Crystal; Symmetry; System; Theory; Remark; Result
thallium aluminum phosphide TlAl₂P₃; I4̄m2; -; PBE; -; "direction-averaged hole mass m_h (harmonic mean) 0.220 m₀; Hill shear modulus 38.07 GPa; modulus of elasticity (Hill average) 96.62 GPa; C11 130.6 GPa; C12 28.80 GPa"
AlGaPAs; Pmm2; -2.4% uniaxial strain along [010]; rSCAN; -; "direction-averaged hole mass m_h (harmonic mean) 0.243 m₀; E_strain 5.377 meV/atom; tension-positive uniaxial stress -3.340 GPa"
indium scandium aluminum nitride In₂ScAlN₄; P3m1; -; LDA; -; direction-averaged hole mass m_h (harmonic mean) 0.561 m₀
GeSi₅C₆; P3m1; on the lattice of PbSi5C6; LDA; -; direction-averaged hole mass m_h (harmonic mean) 0.556 m₀
lithium silver fluoride LiAgF₂; R3̄m; -3% uniaxial strain along [1-100], other dimensions held; RPBE; doubtful; direction-averaged hole mass m_h (harmonic mean) 1.311 m₀
calcite CaCO₃; -; -; PBE; -; direction-averaged hole mass m_h (harmonic mean) 2.622 m₀
Ga₂SeS; P3m1; at 4.5 GPa; PBE+D3(BJ); -; direction-averaged hole mass m_h (harmonic mean) 0.267 m₀
GeSiO₄; P6₃; at 6 GPa; PBEsol; -; direction-averaged hole mass m_h (harmonic mean) 1.957 m₀
magnesium scandium gallium oxide MgScGaO₄; R3m; -1.5% biaxial strain in the (0001) plane; mBJ; -; direction-averaged hole mass m_h (harmonic mean) 1.688 m₀
SiO2; P6322; -1.5% biaxial strain in the (11-20) plane; PBE+D3; doubtful: the cell may not be fully relaxed; direction-averaged hole mass m_h (harmonic mean) 1.701 m₀
InAl2N3; Cmc21; -1% biaxial strain in the (001) plane; r²SCAN; -; "direction-averaged hole mass m_h (harmonic mean) 0.683 m₀; E_strain 3.262 meV/atom; average in-plane stress (tensile positive) -4.208 GPa"
orthorhombic perovskite SnCdO₃; -; +1.5% uniaxial strain along [010]; r²SCAN; -; "direction-averaged hole mass m_h (harmonic mean) 2.057 m₀; E_strain 1.721 meV/atom; tension-positive uniaxial stress 3.223 GPa"
cubic PbHfO3; Pm-3m; -; PBE; doubtful; direction-averaged hole mass m_h (harmonic mean) 1.642 m₀
gold copper iodide AuCu₂I₃; P3m1; -; GLLB-SC; -; direction-averaged hole mass m_h (harmonic mean) 0.450 m₀
Sb₂SSeTe; R3m; +1.5% biaxial strain in the (0001) plane, other dimensions held; PBE+D3; -; "direction-averaged hole mass m_h (harmonic mean) 0.237 m₀; E_strain 4.328 meV/atom; average in-plane stress (tensile positive) 1.588 GPa"
lithium tantalum niobium oxide Li₂TaNbO₆; R3; -; PBEsol; -; direction-averaged hole mass m_h (harmonic mean) 2.056 m₀
Al₂In₅PAs₆; Imm2; -1.5% biaxial strain in the (001) plane; PBE; -; direction-averaged hole mass m_h (harmonic mean) 0.073 m₀
Ge₂Sc₂Te₅; P3̄m1; -; optB88-vdW; -; direction-averaged hole mass m_h (harmonic mean) 0.748 m₀
Na2O; Pn-3m; on the lattice of Ag2O; WC; doubtful; direction-averaged hole mass m_h (harmonic mean) 0.823 m₀
magnesium zinc tin oxide MgZnSn₂O₆; R3; -; PBE; -; direction-averaged hole mass m_h (harmonic mean) 2.162 m₀
rhombohedral BaTiO3; R3m; +1.5% biaxial strain in the (0001) plane; PBEsol; doubtful: the result may have an error that comes from the set-up or the analysis; direction-averaged hole mass m_h (harmonic mean) 1.305 m₀
GaAlIn₂Sb₃As; Cm; -; r2SCAN+D3(BJ)-ATM; -; direction-averaged hole mass m_h (harmonic mean) 0.089 m₀
SnSi₄C₅; P3m1; +3.38% shear strain between [1-100] and [11-20]; PBE; -; "direction-averaged hole mass m_h (harmonic mean) 0.608 m₀; E_strain 6.603 meV/atom; shear stress component 5.383 GPa"
lanthanum silver tantalum oxide LaAgTa₂O₇; I4̄m2; -3% uniaxial strain along [110], other dimensions held; optB88-vdW; -; direction-averaged hole mass m_h (harmonic mean) 2.812 m₀